DFT results

With HISS + transition-state theory with a kT/h prefactor, we obtain for an O dangling bond (backed by one Si) near the interface of SiO2 on the polar faces of 4H-SiC (3.3 Å into the amorphous SiO2 from interface 1, the Si face, (0001), of 4H-SiC against SiO2, total charge 0, reaction: O-H → bare O + H in a nearby bond) (remark: one path at one site in one model; the bonds that change differ from those named; not checked against measurements) a log10 of the forward rate constant (s⁻¹) from the ZPE-corrected barrier at 125 °C of -23.8, a log10 of the forward rate constant (s⁻¹) from the ZPE-corrected barrier at 400 °C of -8.6, a common logarithm of the zero-point-corrected back-reaction rate in s⁻¹ at 125 °C of 0.3 and a common logarithm of the zero-point-corrected back-reaction rate in s⁻¹ at 400 °C of 5.7.
Calculations on the reaction O-H* + SiMe3(NMe2) → O-SiMe3* + HNMe2 (first ligand exchange) on hydroxylated α-Al2O3(0001), with 15.3 bridging OH per nm² (1.37 nm² cell) with HSE06-D3(BJ)//r²SCAN+rVV10 (remark: not checked against measurements) yield a pre-reaction adsorption energy, negative when bound of -0.91 eV and an overall reaction energy, from separated reactants to separated products of -0.66 eV.
With HSE06 ΔSCF on r²SCAN+rVV10 geometries, we obtain for a surface Hf atom (bonded to 5 O, and to O of the adsorbate; 2.4 Å below the adsorbate-free surface's top heavy atom) beside intact adsorbed CF3COOH on amorphous HfO2 with 6.7 OH per nm² (coverage 0.84 per nm²) (remark: its lab check passed, but had no case like this; one small patch, and a learned potential made the glass; at best metastable, as a reacted form is lower; a bond of the surface opens; less sure for a transition metal in a compound) a Hf 4f7/2 relative binding energy (substrate line set to zero) of 0.32 eV.
With optB88-vdW//rev-vdW-DF2, we obtain for CCCCC(ads) → CCCC(ads) + C(ads) on Ru(0001) (remark: the same calculation in rev-vdW-DF2 missed its lab check) an E_a from the adsorbed reactant of 1.05 eV.